* ordered In0.125Ga0.875N (space group Cm): DFT (r2SCAN) temperature coefficient of the band gap at room temperature -0.34 meV/K, energy gap shift due to zero-point motion -218 meV, vibrational correction to the energy gap at room temperature including zero-point motion -273 meV, ΔEg (0 K → 300 K) -55 meV, orientationally averaged clamped-ion permittivity 5.70
* ordered GaSb0.75As0.25 (space group I-42m): DFT (r2SCAN) temperature coefficient of the band gap at room temperature -0.33 meV/K, energy gap shift due to zero-point motion -45 meV, vibrational correction to the energy gap at room temperature including zero-point motion -112 meV, ΔEg (0 K → 300 K) -67 meV, orientationally averaged clamped-ion permittivity 14.50; vs lab value: GaSb0.75As0.25 (alloy): electronic permittivity = 12.1 (film, 77 K, spectral thermal emittance)
* wurtzite BeO (space group P63mc): DFT (r2SCAN) fixed-lattice el-ph contribution to dE_g/dT at room temperature -0.40 meV/K, band gap ZPR at fixed lattice parameters -762 meV, vibrational correction to the static bandgap at room temperature without lattice expansion -810 meV
* wurtzite-derived MoN4Zn3: DFT (r2SCAN) temperature coefficient of the band gap at room temperature -0.41 meV/K, energy gap shift due to zero-point motion -247 meV, vibrational correction to the energy gap at room temperature including zero-point motion -318 meV, ΔEg (0 K → 300 K) -71 meV, orientationally averaged clamped-ion permittivity 7.00
* MgZn2S3 (magnesium zinc sulfide) (space group Cmc21): DFT (r2SCAN) implicit (volume expansion) part of the temperature derivative of the energy gap at room temperature -0.09 meV/K, band gap shift due to zero-point lattice expansion -28 meV, thermal expansion (TE) correction to the static-lattice bandgap at room temperature -41 meV
* MgZn2O3 (magnesium zinc oxide) (space group Cc): DFT (r2SCAN) fixed-lattice el-ph contribution to dE_g/dT at room temperature -0.47 meV/K, band gap ZPR at fixed lattice parameters -302 meV, vibrational correction to the static bandgap at room temperature without lattice expansion -379 meV
* Ca2SiS4 (space group Pnma): DFT (r2SCAN) temperature coefficient of the band gap at room temperature -0.72 meV/K, energy gap shift due to zero-point motion -259 meV, vibrational correction to the energy gap at room temperature including zero-point motion -390 meV, ΔEg (0 K → 300 K) -131 meV, orientationally averaged clamped-ion permittivity 4.10
* RuTe2 (space group Pa-3): DFT (r2SCAN) implicit (volume expansion) part of the temperature derivative of the energy gap at room temperature 0.04 meV/K, band gap shift due to zero-point lattice expansion 6 meV, thermal expansion (TE) correction to the static-lattice bandgap at room temperature 15 meV
* AgCdCuSe4Si (space group I-4): DFT (r2SCAN) temperature coefficient of the band gap at room temperature -0.13 meV/K, energy gap shift due to zero-point motion -54 meV, vibrational correction to the energy gap at room temperature including zero-point motion -68 meV, ΔEg (0 K → 300 K) -14 meV, orientationally averaged clamped-ion permittivity 8.10
* ordered Mg0.75Cd0.25Te (space group P-43m): DFT (r2SCAN) implicit (volume expansion) part of the temperature derivative of the energy gap at room temperature -0.02 meV/K, band gap shift due to zero-point lattice expansion -14 meV, thermal expansion (TE) correction to the static-lattice bandgap at room temperature -12 meV
* Mg3MoO6 (magnesium molybdenum oxide) (space group R3): DFT (r2SCAN) temperature coefficient of the band gap at room temperature -0.94 meV/K, energy gap shift due to zero-point motion -719 meV, vibrational correction to the energy gap at room temperature including zero-point motion -853 meV, ΔEg (0 K → 300 K) -134 meV, orientationally averaged clamped-ion permittivity 4.30
* C (space group Fd-3m): DFT (r2SCAN) implicit (volume expansion) part of the temperature derivative of the energy gap at room temperature -0.01 meV/K, band gap shift due to zero-point lattice expansion -30 meV, thermal expansion (TE) correction to the static-lattice bandgap at room temperature -31 meV
* ordered Ga0.25Al0.75N (space group Pmn21): DFT (r2SCAN) implicit (volume expansion) part of the temperature derivative of the energy gap at room temperature -0.08 meV/K, band gap shift due to zero-point lattice expansion -67 meV, thermal expansion (TE) correction to the static-lattice bandgap at room temperature -76 meV
* RbNbTe2 (space group P-6m2): DFT (r2SCAN) fixed-lattice el-ph contribution to dE_g/dT at room temperature -0.26 meV/K, band gap ZPR at fixed lattice parameters -33 meV, vibrational correction to the static bandgap at room temperature without lattice expansion -91 meV
* double perovskite Cs2F6NaSc: DFT (r2SCAN) (remark: The zero-point shift is larger than 1.5 eV, far beyond any that we have tested, so it's doubtful) fixed-lattice el-ph contribution to dE_g/dT at room temperature -2.75 meV/K, band gap ZPR at fixed lattice parameters -1563 meV, vibrational correction to the static bandgap at room temperature without lattice expansion -2022 meV
* BaSe2 (space group C2/c): DFT (r2SCAN) fixed-lattice el-ph contribution to dE_g/dT at room temperature -0.90 meV/K, band gap ZPR at fixed lattice parameters -139 meV, vibrational correction to the static bandgap at room temperature without lattice expansion -332 meV